First-principles data

PBE0-D3(BJ)//ωB97X-D3(BJ) gives gaseous IrH2⁺ (triplet, cation of: iridium dihydride) (remark: the singlet is spin-contaminated, so the true gap is probably about twice this) an electronic energy of the singlet relative to the triplet of 0.30 eV.
ωB97M-V//ωB97X-D3(BJ) predicts that gaseous Bi(SH) (name: (sulfanyl)bismuth) (remark: the singlet is spin-contaminated, so the true gap is probably about twice this) has an electronic energy of the singlet relative to the triplet of 0.19 eV.
ωB97M-V//ωB97X-D3(BJ) predicts that gaseous Mo(C4H6) (name: (butadiene)molybdenum) (remark: the singlet is spin-contaminated, so the true gap is probably about twice this; a ground state's spin is unsure) has an electronic energy of the singlet relative to the triplet of 0.26 eV.
r²SCAN-D4//ωB97X-D3(BJ) predicts that gaseous NbBr3 (name: niobium tribromide) (remark: the singlet is spin-contaminated, so the true gap is probably about twice this) has an electronic energy of the singlet relative to the triplet of 0.20 eV.
PBE0-D3(BJ)//ωB97X-D3(BJ) gives gaseous Ru(CNMe) (name: (methyl isocyanide)ruthenium) (remark: the singlet is spin-contaminated, so the true gap is probably about twice this) an electronic energy of the singlet relative to the triplet of 0.34 eV.
r²SCAN-D4//ωB97X-D3(BJ) gives gaseous Ir(O)H2⁺ (triplet, cation of: dihydridooxoiridium) (remark: the singlet is spin-contaminated, so the true gap is probably about twice this) an electronic energy of the singlet relative to the triplet of 0.31 eV.
ωB97M-V//ωB97X-D3(BJ) predicts that gaseous TaCl(OEt)⁻ (triplet, anion of: chloro(ethoxo)tantalum) (remark: the singlet is spin-contaminated, so the true gap is probably about twice this; a ground state's spin is unsure) has an electronic energy of the singlet relative to the triplet of 0.32 eV.
ωB97M-V//ωB97X-D3(BJ) predicts that gaseous RuH(CO)⁻ (triplet, anion of: carbonylhydridoruthenium) (remark: the singlet is spin-contaminated, so the true gap may differ much; a ground state's spin is unsure) has an electronic energy of the singlet relative to the triplet of 0.28 eV.
ωB97M-V//ωB97X-D3(BJ) predicts that gaseous SBr⁺ (triplet, cation of: sulfur monobromide) (remark: the singlet is spin-contaminated, so the true gap is probably about twice this) has an electronic energy of the singlet relative to the triplet of 0.33 eV.
r²SCAN-D4//ωB97X-D3(BJ) predicts that gaseous TeOF3⁺ (triplet, cation of: trifluorooxotellurium) (remark: a ground state's spin is unsure) has an electronic energy of the singlet relative to the triplet of -0.03 eV.
PBE0-D3(BJ)//ωB97X-D3(BJ) predicts that gaseous Rh(CO)⁺ (triplet, cation of: carbonylrhodium) (remark: the singlet is spin-contaminated, so the true gap is probably about twice this) has an electronic energy of the singlet relative to the triplet of 0.27 eV.
ωB97M-V//ωB97X-D3(BJ) gives gaseous Ta(NMe2)2⁻ (triplet, anion of: bis(dimethylamido)tantalum) (remark: the singlet is spin-contaminated, so the true gap is probably about twice this) an electronic energy of the singlet relative to the triplet of 0.33 eV.
PBE0-D3(BJ)//ωB97X-D3(BJ) gives gaseous RhCp(NH3) (name: ammine(cyclopentadienyl)rhodium) (remark: the singlet is spin-contaminated, so the true gap is probably about twice this) an electronic energy of the singlet relative to the triplet of 0.26 eV.
r²SCAN-D4//ωB97X-D3(BJ) predicts that gaseous Ru(CO)(N2) (name: carbonyl(dinitrogen)ruthenium) (remark: the singlet is spin-contaminated, so the true gap is probably about twice this) has an electronic energy of the singlet relative to the triplet of 0.37 eV.
B2GP-PLYP-D3(BJ)//ωB97X-D3(BJ) predicts that gaseous IrCl(NH2)⁻ (triplet, anion of: amidochloroiridium) (remark: the singlet is spin-contaminated, so the true gap may differ much) has an electronic energy of the singlet relative to the triplet of 0.21 eV.
B2GP-PLYP-D3(BJ)//ωB97X-D3(BJ) gives gaseous MoClBr4⁻ (triplet, anion of: tetrabromochloromolybdenum) (remark: the singlet is spin-contaminated, so the true gap is probably about twice this) an electronic energy of the singlet relative to the triplet of 0.36 eV.
r²SCAN-D4//ωB97X-D3(BJ) predicts that gaseous WCl3(OH) (name: trichloro(hydroxo)tungsten) (remark: the singlet is spin-contaminated, so the true gap is probably about twice this) has an electronic energy of the singlet relative to the triplet of 0.33 eV.
B2GP-PLYP-D3(BJ)//ωB97X-D3(BJ) gives gaseous Si(NHSiMe3)⁻ (triplet, anion of: (trimethylsilylamido)silicon) (remark: the singlet is spin-contaminated, so the true gap may differ much; a ground state's spin is unsure) an electronic energy of the singlet relative to the triplet of 0.13 eV.
PBE0-D3(BJ)//ωB97X-D3(BJ) gives gaseous NbI2⁺ (triplet, cation of: niobium diiodide) (remark: the singlet is spin-contaminated, so the true gap is probably about twice this) an electronic energy of the singlet relative to the triplet of 0.35 eV.
r²SCAN-D4//ωB97X-D3(BJ) predicts that gaseous RhO3⁺ (triplet, cation of: rhodium trioxide) (remark: the singlet is spin-contaminated, so the true gap may differ much; a ground state's spin is unsure) has an electronic energy of the singlet relative to the triplet of 0.11 eV.
PBE0-D3(BJ)//ωB97X-D3(BJ) gives gaseous Mg(NMe2)⁺ (triplet, cation of: (dimethylamido)magnesium) (remark: a ground state's spin is unsure) an electronic energy of the singlet relative to the triplet of 0.24 eV.
ωB97M-V//ωB97X-D3(BJ) gives gaseous IrCl3(NH2)⁻ (triplet, anion of: amidotrichloroiridium) (remark: a ground state's spin is unsure) an electronic energy of the singlet relative to the triplet of 0.07 eV.
B2GP-PLYP-D3(BJ)//ωB97X-D3(BJ) predicts that gaseous MoMe3⁺ (triplet, cation of: trimethylmolybdenum) (remark: the singlet is spin-contaminated, so the true gap is probably about twice this) has an electronic energy of the singlet relative to the triplet of 0.22 eV.
ωB97M-V//ωB97X-D3(BJ) gives gaseous Ru(acac)3⁺ (triplet, cation of: tris(acetylacetonato)ruthenium) (remark: the singlet is spin-contaminated, so the true gap is probably about twice this) an electronic energy of the singlet relative to the triplet of 0.28 eV.